Simulation summary

DFT (r2SCAN) run on Ta5Ni4P4 (I4/m, no. 87) finished: calculated energy band gap = 0.00 eV